Computed values

Calculations on a slab model of the orthorhombic Pca21 ZrO2 (111) surface (free-standing, 5 cation layers) (polar direction [001], 1×2 periodicity, adsorbed F⁻ (positive face) and F substituting for lattice O (negative face), each at 3 per 92 Å² cell) with one-shot HSE06 on r²SCAN+rVV10 orbitals and geometries (remark: not checked against measurements; includes the effect of the field from its faces' net charge) yield a surface excess energy per unit area, averaged over the top and bottom surfaces and referenced to the crystal and free HF and H2O at 0 K of 0.577 J/m2, a relative energy (references: monoclinic P21/c bulk, free HF and free H2O, 0 K) of 227.0 meV per cation and a per-pair energy of placing charges on the bare film's surfaces by reaction with HF and elimination of H2O (negative means energetically favourable) of -2.547 eV.

Calculations on a slab model of the orthorhombic Pca21 HfO2 (011) surface (free-standing, 8 cation layers) (spontaneous polarization along c, positive termination takes up 2 OH⁻ and negative termination 2 H⁺, both per 37 Å²) with one-shot HSE06 on r²SCAN+rVV10 orbitals and geometries (remark: not checked against measurements; includes the effect of the field from its faces' net charge; it may have no barrier to the lower form; only metastable) yield a surface excess energy per unit area relative to the parent crystal and gaseous H2O at 0 K, averaged over both sides of 1.132 J/m2 and a relative energy ΔE taking the bulk m-phase (P21/c) and isolated H2O at 0 K as zero of 399.7 meV per cation.

Calculations on a free-standing (111) film of 4 cation layers cut from polar orthorhombic (Pca21) Hf0.5Zr0.5O2 (polar axis c, Hf and Zr in alternate planes, bare) with LDA on r²SCAN+rVV10 geometries (remark: not checked against measurements; includes the effect of the field from its faces' net charge) yield a slab energy in excess of the bulk crystal divided by the total area of both surfaces of 1.563 J/m2 and an energy difference E − E_m (m: bulk monoclinic P21/c phase) of 596.7 meV per cation.